[ωB97X-D3(BJ)] gaseous LuF3, name: lutetium trifluoride: distance from the lutetium centre to a ligand fluorine atom = 1.969 Å, angle F-Lu-F = 120 deg